DFT results

formula	symmetry	system	method	average outward displacement of the defect's nearest neighbors [Å]	largest displacement magnitude among host-lattice atoms [Å]
monoclinic Ge4Si11C	Cm, monoclinic	neutral C on the Si site (C_Si) (site 11 of 11), 32-atom simulation cell	GGA-PBEsol	-0.323	0.347
monoclinic Pb5SnS5Se	Pm, monoclinic	neutral S vacancy (V_S) (site 3 of 5), 24-atom simulation cell	r²SCAN	-0.091	0.299
Ba2Pd6AlB	C2/m	neutral Ba vacancy, 30-atom cell	GGA-PBEsol	-0.108	0.459
tetragonal SiGe	P-4m2, tetragonal	neutral Si vacancy (V_Si) (site 1 of 2), 64-atom simulation cell	r²SCAN	-0.213	0.296